Simulation summary

r2SCAN on HSE06 geometries predicts that a Cr-for-B substitution in zinc-blende BN (charge -1, spin 2, about Cs symmetry, nucleus: B with 4 N at 1.51 to 1.59 Å, 2.58 Å from the atom with the most spin, mean of 4 alike) has an e²qQ/h for ¹¹B of -0.54 MHz and a spin density integrated over the atom's Voronoi cell of 0.021 electrons.